Compound; Space group; Theory; Remark; Fröhlich binding energy for holes [meV]; Fröhlich polaron binding energy Ep (electron) [meV]
M'-YTaO4; P2/c; r²SCAN; -; 262; 234
SrCa2O3; P-3m1, No. 164; r²SCAN; -; 254; 157
carborundum; P3m1, No. 156; r²SCAN; -; 74; 41
Ag2ZnSiSe4; I-4, No. 82; r²SCAN; -; 21; 9
GaAl7N8; Cm, No. 8; r²SCAN; -; 162; 75
HfZr3O8; P-1, No. 2; r²SCAN; -; 283; 242
chalcopyrite zinc silicon diphosphide; I-42d, No. 122; r²SCAN; -; 9; 9
elpasolite Cs2NaScF6; Fm-3m; r²SCAN; The zero-point shift is larger than 1.5 eV, far beyond any that we have tested, so it's doubtful; 914; 704
iron trialuminide; P42/mnm, No. 136; r²SCAN; -; 13; 16
high-pressure clinoenstatite (magnesium metasilicate); -; r²SCAN; -; 466; 159
aluminium tetraoxycarbide; Cmc21, No. 36; r²SCAN; -; 506; 109
Ag2CdGeS4; Pna21, No. 33; r²SCAN; -; 37; 14
Ca2ZnN2; I4/mmm; r²SCAN; -; 97; 121
Mg3ZnO4; P4/mmm, No. 123; r²SCAN; -; 256; 132
MgSb2O4; P42/mbc, No. 135; r²SCAN; -; 173; 139
antifluorite disodium selenide; Fm-3m, No. 225; r²SCAN; -; 129; 40